r2SCAN run on As4Ge2MgZn (space group P222_1, orthorhombic) finished: density ρ = 4.70 g/cm3, formation energy with respect to competing phases = 16 meV per atom, atomization energy per atom = 3.08 eV atom⁻¹
r2SCAN run on Cu3VTeS3 (space group R3m) finished: density ρ = 4.64 g/cm3, formation energy with respect to competing phases = -3 meV per atom, atomization energy per atom = 4.05 eV atom⁻¹
r2SCAN run on LiYB4 (space group Cmmm) finished: density ρ = 3.77 g/cm3, formation energy with respect to competing phases = 99 meV per atom, atomization energy per atom = 5.53 eV atom⁻¹, density of states at the Fermi level = 0.29 per eV per atom
r2SCAN+rVV10 run on Li3LaI6 (space group C2/m) finished: density ρ = 4.39 g/cm3, formation energy with respect to competing phases = 37 meV per atom, atomization energy per atom = 3.26 eV atom⁻¹